First-principles data

low-density non-crystalline InGaZnO4 (mass density 4.75 g/cm³), Ga atom (bonded to 4 O; 3.73 Å from the defect) at interstitial H (charge +1; as a hydroxyl; nearest metals Zn at 2.6 Å, In at 2.6 Å, In at 2.7 Å, Ga at 3.3 Å and Ga at 3.6 Å) by HSE06 on r2SCAN geometries (remark: such values missed their lab check; a learned potential made the glass; includes a lasting rearrangement of the glass; the sign means little, as η is near 1) => ⁷¹Ga quadrupole coupling C_Q (eQV_zz/h) 6.7 MHz